First-principles data

Formula; Symmetry; System; Functional; Remark; Result
Al₁₁InSb₁₂; Cm; -; HSE06 hybrid DFT; -; "electronic density of states near the Fermi level (within about 0.4 eV) 0.255 states/eV per atom; ΔH_mix relative to InSb (Cmcm) and AlSb (Cmcm) 10.50 meV per atom"
Hf2TaSe6; -; neutral Se vacancy (next to 3 Hf) in a sheet, 27-atom cell, from the pure elements; HSE06 hybrid DFT; doubtful: it includes the strain energy of another functional's geometry; ΔEf 2.95 eV
SrMg₂Ti₂O₇; Imm2; Va_Ti⁰, 24-atom cell, from the pure elements; AM05; doubtful: it includes the strain energy of another functional's geometry; ΔEf 15.24 eV
Ca₄Mg₃; R-3; -; r2SCAN meta-GGA; -; "cell parameter a 15.09 Å; lattice parameter c 7.006 Å"